Calculated properties

| formula | space group | functional | result |
|---|---|---|---|
| Ca2Mg(NO3)6·12H2O | R-3 | r2SCAN+rVV10 | avg. Bader vol. (Ca) 11.2 Å^3; avg. Bader vol. (Mg) 4.7 Å^3; avg. Bader vol. (N) 5.6 Å^3; avg. Bader vol. (H) 1.8 Å^3; avg. Bader vol. (O) 15.8 Å^3 |
| LaMg4 | I4/m | r²SCAN | avg. Bader vol. (La) 31.6 Å^3; avg. Bader vol. (Mg) 25.0 Å^3 |
| Mg5Pd2Sn2 | Cmce | r²SCAN | avg. Bader vol. (Mg) 7.3 Å^3; avg. Bader vol. (Pd) 35.7 Å^3; avg. Bader vol. (Sn) 39.8 Å^3 |
| KHgNbBr6 | P-31c | r2SCAN+rVV10 | avg. Bader vol. (K) 23.0 Å^3; avg. Bader vol. (Hg) 38.9 Å^3; avg. Bader vol. (Nb) 12.4 Å^3; avg. Bader vol. (Br) 38.6 Å^3 |
| Ba3SbP | Cmmm | r2SCAN+rVV10 | avg. Bader vol. (Ba) 33.0 Å^3; avg. Bader vol. (Sb) 61.4 Å^3; avg. Bader vol. (P) 46.4 Å^3 |
| Rb4CaU3O12 | Im-3m | r²SCAN | avg. Bader vol. (Rb) 22.7 Å^3; avg. Bader vol. (Ca) 12.3 Å^3; avg. Bader vol. (U) 14.2 Å^3; avg. Bader vol. (O) 15.1 Å^3 |
| RbSnSbI6 | P312 | r2SCAN+rVV10 | avg. Bader vol. (Rb) 30.4 Å^3; avg. Bader vol. (Sn) 25.3 Å^3; avg. Bader vol. (Sb) 23.3 Å^3; avg. Bader vol. (I) 54.2 Å^3 |
| Ti2Mo | Pnma | r²SCAN | avg. Bader vol. (Ti) 11.9 Å^3; avg. Bader vol. (Mo) 25.3 Å^3 |
| LaNiRuSi2 | I-4m2 | r²SCAN | avg. Bader vol. (La) 20.4 Å^3; avg. Bader vol. (Ni) 13.8 Å^3; avg. Bader vol. (Ru) 19.6 Å^3; avg. Bader vol. (Si) 15.7 Å^3 |
| ScAlSe3 | Ama2 | r2SCAN+rVV10 | avg. Bader vol. (Sc) 10.8 Å^3; avg. Bader vol. (Al) 6.3 Å^3; avg. Bader vol. (Se) 36.8 Å^3 |
| CsYbCl3 | Pm-3m | r2SCAN+rVV10 | avg. Bader vol. (Cs) 39.1 Å^3; avg. Bader vol. (Yb) 15.6 Å^3; avg. Bader vol. (Cl) 33.1 Å^3 |
| Mg2AlSbO6 | R3 | r²SCAN | avg. Bader vol. (Mg) 4.6 Å^3; avg. Bader vol. (Al) 3.3 Å^3; avg. Bader vol. (Sb) 8.9 Å^3; avg. Bader vol. (O) 13.1 Å^3 |
| C10H9ClN4S | P-1 | r2SCAN+rVV10 | avg. Bader vol. (C) 9.7 Å^3; avg. Bader vol. (H) 6.4 Å^3; avg. Bader vol. (N) 13.4 Å^3; avg. Bader vol. (S) 31.9 Å^3; avg. Bader vol. (Cl) 28.4 Å^3 |
| CsLiCeSe3 | P21/m | r2SCAN+rVV10 | avg. Bader vol. (Cs) 38.8 Å^3; avg. Bader vol. (Li) 3.6 Å^3; avg. Bader vol. (Ce) 19.7 Å^3; avg. Bader vol. (Se) 40.5 Å^3 |
| Fr2HCl | R-3m | r2SCAN+rVV10 | avg. Bader vol. (Fr) 46.1 Å^3; avg. Bader vol. (H) 20.6 Å^3; avg. Bader vol. (Cl) 38.7 Å^3 |
| C22H24N6O12Zn2 | P-1 | r2SCAN+rVV10 | avg. Bader vol. (N) 12.1 Å^3; avg. Bader vol. (H) 4.2 Å^3; avg. Bader vol. (Zn) 9.8 Å^3; avg. Bader vol. (C) 8.8 Å^3; avg. Bader vol. (O) 16.6 Å^3 |